Formula; Space group; System; Functional; Remark; Result
wurtzite-type Al0.67Sc0.33N with gallium substituted on 8.33% of the cation sites; -; (0001) film, equibiaxial strain -1%, one SQS realization, cell contents Al28Sc16Ga4N48; LDA; not checked against measurements; "cell parameter a 3.215 angstrom; cell parameter c 5.018 angstrom"
the gas-phase dissociation GeMe(OH)2 → GeMe(OH) + OH; -; -; r2SCAN-D4//ωB97X-D3(BJ); not checked against measurements; bond dissociation energy at 0 K 2.84 eV
sapphire (alumina); -; calcium replacing aluminum, q = -1, defect density 1×10²⁰ cm⁻³, without phonon-carrier scattering; PBEsol (partly with r2SCAN force constants) + T-matrix and Boltzmann transport; "the same calculation in r2SCAN missed its lab check on dopants that give free carriers; the defect's scattering is probably a little low"; "⟨τ_ph-def⁻¹⟩ at 2 THz (IFC perturbation only) 0.50 ns⁻¹; ⟨τ_ph-def⁻¹⟩ at 3 THz (IFC perturbation only) 2.9 ns⁻¹; ⟨τ_ph-def⁻¹⟩ at 4 THz (IFC perturbation only) 13 ns⁻¹; ⟨τ_ph-def⁻¹⟩ at 6 THz (IFC perturbation only) 120 ns⁻¹; ⟨τ_ph-def⁻¹⟩ at 8 THz (IFC perturbation only) 110 ns⁻¹; ⟨τ_ph-def⁻¹⟩ at 12 THz (IFC perturbation only) 140 ns⁻¹"
gas-phase fragmentation of precursor ion MoBr2(CO)4⁺ to product ion MoBr2(CO)3⁺ and neutral CO; -; -; ωB97M-V//ωB97X-D3(BJ); not checked against measurements; D(0 K) 1.19 eV
gaseous Ru(acac)2(CO); -; name: bis(acetylacetonato)(carbonyl)ruthenium; r2SCAN-D4//ωB97X-D3(BJ); not checked against measurements; "vertical ionization potential 6.85 eV; IE_ad 6.61 eV; electron affinity E(optimized neutral) − E(optimized anion) 1.15 eV; vertical electron detachment energy of the anion 1.96 eV"
gas-phase reaction AsCl2(OH) → AsCl2 + OH; -; -; a collision-limit estimate on r2SCAN-D4//PBE0-D3(BJ); not checked against measurements; "log10 k_∞ (s⁻¹), upper bound, 200 °C -20.2; log10 k_∞ (s⁻¹), upper bound, 300 °C -13.6; log10 k_∞ (s⁻¹), upper bound, 400 °C -8.9"
thermal ALD of RuAl on Al-terminated RuAl(100) from [RuCl2(CO)3]2, then Al(N(CH3)2)3, then H2; -; doses: 10 Pa for 2 s then 100 Pa for 10 s then 100 Pa for 10 s, with 5 s purges; a mean-field microkinetic model on r2SCAN+rVV10//rev-vdW-DF2 (worse than guessing on published processes); "this model missed its lab check; growth from the precursor alone may be false; the model has no sink for the precursor's carbon, so any that stays limits growth; no growth of RuAl, with solid C favoured; that may be false, as this functional puts deposition too far uphill"; "net Al atom uptake per ALD cycle at 100 °C 0.00 atoms/nm²; net Ru atom uptake per ALD cycle at 100 °C 0.00 atoms/nm²; net Al atom uptake per ALD cycle at 200 °C 0.00 atoms/nm²; net Ru atom uptake per ALD cycle at 200 °C 0.00 atoms/nm²"
a-InGaO (In:Ga = 3:1); -; O atom (bonded to 3 In and 1 Ga at 1.85 to 2.32 Å), sample 4, generated by quenching, no defect introduced; HSE06 on r2SCAN geometries; "such values missed their lab check; a learned potential made the glass"; ¹⁷O NMR quadrupolar coupling parameter C_Q -2.61 MHz
second transition state of In-O bond breaking during aqueous etching of In2O3 with HCl (modeled by the InF2(H2O)-OIn(OH)2(H2O) cluster); -; "3 further explicit waters, etchant at 1 mol/L, its parts already together, a path on which the metal first binds the new group; at this point: In-O breaks"; ωB97M-V/SMD//B3LYP-D4; -; "In-O WBO (bond to leaving group) 0.07; charge of the central In in Knizia's intrinsic atomic orbital scheme 1.51 e; intrinsic atomic orbital (IAO) charge of the departing oxygen -0.91 e"
a Si vacancy near the interface of SiO2 on Si0.75Ge0.25(110) strained to Si; -; 4.5 Å into the Si0.75Ge0.25 from interface 2, at a site bonded to 1 Ge + 3 Si, Fermi level at the VBM of Si0.75Ge0.25, against Si; r²SCAN; "one site in one model; not checked against measurements"; "defect formation energy E_f for q = +1 3.80 eV; defect formation energy E_f for q = -1 3.69 eV"
interstitial Ir in amorphous HfSiO4; -; charge state +1, E_F at midgap, averaged over the lowest-energy site of each cell; HSE06 on r2SCAN geometries; "not checked against measurements; a learned potential made the glass"; solution energy relative to a free iridium atom -3.30 eV
Mg-Ti co-doped wurtzite AlN with 8.33% Mg and 8.33% Ti on the cation sites; -; stress-free, single Al40Mg4Ti4N48 special quasirandom structure, collective polarization reversal through the hexagonal-BN-like intermediate; HSE06 on r2SCAN+rVV10 geometries; -; calculated energy band gap (at the transition state) 2.48 eV
gaseous LuH3; -; name: lutetium trihydride; ωB97M-V without VV10//ωB97X-D3(BJ); not checked against measurements; static electronic polarizability (α_xx + α_yy + α_zz)/3 6.79 Å3
dimer-reconstructed Si(100)-(2×1) surface with each dimer atom capped by one H; -; etch step (*Si)2(*SiH)SiH + NH3(g) → (*Si)2SiH(NH2) + *SiH2 (NH3 breaking the Si-Si dimer bond), A = 1.18 nm² per surface cell; r2SCAN+rVV10; not checked against measurements; "adsorption energy before reaction (negative if bound) -0.22 eV; ΔE_rxn (separated reactants → product) -0.35 eV"
triclinic ordered GeSe0.75S0.25; P-1, #2; carbon replacing selenium, ordered alloy, 3-fold Ge-coordinated 2i site, mean neighbor distance 2.57 Å, growth limit where the defect forms most readily, μ − μ(element) = 0 eV for C and -0.48 eV for Se; r2SCAN+rVV10 with HSE06 band edges; not checked against measurements; "formation energy at the VBM for charge state 0 3.56 eV; formation energy at the VBM for charge state -1 3.81 eV; formation energy at the VBM for charge state -2 4.11 eV; defect formation energy E^f for a mid-gap Fermi level 2.65 eV"
iridium cluster (n = 3) on a bare TiC(100) substrate; -; lowest-energy non-flat-lying structure; r2SCAN+rVV10; -; "shortest intracluster Ir–Ir distance 2.40 angstrom; d_min(C_surf) 1.99 angstrom; cluster net charge from Bader analysis -0.33 e; Hirshfeld net spin population N↑ − N↓ of the cluster 2.1 μB; binding energy of the cluster to the surface, relative to the free cluster in the same frozen geometry (positive if bound) 8.79 eV"
*HCN → *CN + *H over Co(0001); -; -; harmonic transition-state theory on RPBE//rev-vdW-DF2; -; "base-10 logarithm of the forward reaction rate constant in s⁻¹ at 200 °C 4.8; base-10 logarithm of the forward reaction rate constant in s⁻¹ at 300 °C 6.4; base-10 logarithm of the forward reaction rate constant in s⁻¹ at 400 °C 7.5; log10 k_b (s⁻¹ per site, unit coverages) at 300 °C 5.7; log10 of the fraction of gas-phase collisions with the surface that lead to reaction at 300 °C -1.9"
4H-silicon carbide; -; oxygen-boron pair (O_i–B_Si), 4H, q = -1, Si site (4 × C at 1.89–1.90 Å); r²SCAN; such values missed their lab check; "initial-state Si 2p core-level shift (CLS, binding-energy scale) from pristine bulk for one atom in the shell 3.1 Å from the defect center, higher in value of the shell's 2 site classes -0.50 eV; initial-state contribution to the C 1s XPS binding-energy shift from the pristine crystal, averaged over 2 atoms 3.2 Å from the defect centre -0.38 eV; initial-state contribution to the Si 2p XPS binding-energy shift from the pristine crystal, averaged over 2 atoms 3.4 Å from the defect centre -0.53 eV"
clean Cu(111); -; "reaction Ru(EtCp)2 → C14H17Ru* + H* (by C-H scission; Ru(EtCp)2 = bis(ethylcyclopentadienyl)ruthenium) at a full inhibitor layer of acetic acid (bound by AcOH → C2H3O2* + ½ H2; 6.7 per nm²), less one molecule per cell,, slab cell with a surface area of 1.48 nm²"; optB88-vdW//r2SCAN+rVV10; "not checked against measurements; the inhibitors move aside, over an unknown barrier"; reaction energy before product desorption, relative to the separated reactants 0.72 eV
interstitial hydrogen close to the interface of o-Hf0.5Zr0.5O2(100) with amorphous Al2O3; -; within amorphous Al2O3, 2.5 Å off interface 2, attached to 1 O in charge state q = +1, to 2 Al in charge state q = -1; HISS; "one site in one model; shallow levels aren't counted"; "stable charge q for E_F at the VBM of orthorhombic Hf0.5Zr0.5O2 1 e; stable charge state (E_F at CBM of orthorhombic Hf0.5Zr0.5O2) -1 e"
3R-molybdenum disulfide; -; cobalt interstitial defect; HSE06; "a lower state may be missing; a charge may not be stable; this method missed its lab check"; highest stable charge state 2 e
reaction Ir(acac)(CO)2* → Ir(CO)2* + acac* on Ir(111) precovered with 1.2 acac per nm²; -; 1.61 nm² cell, acac: acetylacetonate; optB88-vdW//rev-vdW-DF2; "the same calculation in rev-vdW-DF2 missed its lab check on clean surfaces' barriers; the saddle has no imaginary mode on a rigid slab; DFT didn't follow the whole path"; "energy barrier for the surface reaction from the adsorbed initial state 1.08 eV; transition-state energy relative to the gas-phase reactant -1.78 eV; ΔΔE_TS (covered − clean, each vs. gas phase) 0.01 eV"
hfac adsorbed on Al-terminated θ-CuAl2(001); -; hfac: hexafluoroacetylacetonate; rev-vdW-DF2; the surface itself rearranges; "net adsorbate charge (Bader partitioning of the electron density) -3.96 e; Δφ on adsorption at 1.83 nm² per adsorbate 0.70 eV; highest harmonic vibrational frequency of the adsorbate 2971 cm⁻¹"
gas-phase dissociation Te(NH2)(NEtMe) → Te(NEtMe) + NH2; -; -; CCSD(T)//ωB97X-D3(BJ); not checked against measurements; bond dissociation energy at 0 K 2.23 eV
bixbyite indium oxide; Ia-3, #206; silicon replacing indium, ground-state configuration in each charge state; HSE06; not checked against measurements; "lowest principal elastic dipole moment at charge +1 and E_F = E_v (positive sign: defect expands the lattice) -18.5 eV; P_2 (principal elastic dipole components ordered P_1 ≤ P_2 ≤ P_3, positive = expansive), q = +1, E_F = E_VBM -18.5 eV; largest eigenvalue of the defect force-dipole tensor at charge +1, with the Fermi level at the valence band edge (positive when the defect expands the lattice) -13.4 eV"
gaseous SF3⁺; -; singlet, cation of: sulfur trifluoride; ωB97X-D3(BJ); -; "q_Hirshfeld(S) 0.81 e; Hirshfeld net atomic charge on each fluorine 0.06 e"
rock salt-type GaN:Sc (16.7% of cations); -; zero stress, one Ga40Sc8N48 special quasirandom structure (SQS); r2SCAN+rVV10; -; "effective coordination number of Ga 5.9; mean interatomic distance from Ga to its bonded neighbors 2.117 angstrom; effective coordination number of Sc 6.0; mean interatomic distance from Sc to its bonded neighbors 2.187 angstrom; effective coordination number of N 5.9; mean interatomic distance from N to its bonded neighbors 2.127 angstrom"
a-SiO2 slab with 4.1 surface OH per nm²; -; "reaction O-[C3H9Si]* + Ru(EtCp)(dmpd) → O-Ru(EtCp)* + [C3H9Si]dmpd (Ru(EtCp)(dmpd) = (2,4-dimethylpentadienyl)(ethylcyclopentadienyl)ruthenium) at a full inhibitor layer of (dimethylamino)trimethylsilane (bound by SiMe3(NMe2) + H* → SiC3H9* + C2H7N; 2.8 per nm²), slab cell with a surface area of 1.45 nm²"; rev-vdW-DF2//r2SCAN+rVV10; "not checked against measurements; from a constrained structure, not a true saddle; one patch of a glass that a learned potential made; the slab has a lower form"; "ΔE_TS (vs. separated reactants) 3.58 eV; reaction barrier from the adsorbed state 4.05 eV"
reaction dmap* → CH3N(CH3)CH2C(CH3)O* + H* on Ni-terminated δ-Ni2Si(100) (axes b < a < c); -; dmap: 1-dimethylamino-2-propoxide; rev-vdW-DF2; this method missed its lab check; energy barrier for the surface reaction from the adsorbed initial state 1.10 eV
clean Ru(0001); -; Cl atom (bonded to W) of intact adsorbed WCl5, adsorbed at an areal density of 0.99/nm²; RPBE ΔSCF on r2SCAN+rVV10 geometries; "not checked against measurements; at best metastable, as a reacted form is lower; a charge-transfer final state, so the main line may lie higher"; Cl 2p3/2 binding energy plus the adsorbate-free surface's work function minus the 2p3/2 binding energy of Cl bonded to H in gaseous HCl -4.84 eV
free pair of neutral cobalt and silver atoms; -; lowest electronic state found, interaction energy divided by the bare nuclear Coulomb repulsion; scalar-relativistic r2SCAN; "not checked against measurements; r2SCAN's free Co atom has a configuration that isn't the lowest in CCSD(T)"; "screening function at r = 1 Å 0.00721; screening function at r = 1.1 Å 0.00506; screening function at r = 1.2 Å 0.00353; screening function at r = 1.3 Å 0.00243; screening function at r = 1.4 Å 0.00166; screening function at r = 1.5 Å 0.00110"
reaction [Cu(H2O)6]²⁺ + C4H2O4²⁻ ⇌ [Cu(C4H2O4)(H2O)3] + 3 H2O in aqueous solution; -; ligand, in any protonation state: maleate; r2SCAN-D4/SMD//B3LYP-D4 with 12 explicit outer waters; "the same calculation in ωB97M-V/SMD missed its lab check; the method's mean absolute error on like measurements is 1.9 log units"; binding constant expressed as log10 K at 25 °C 7.0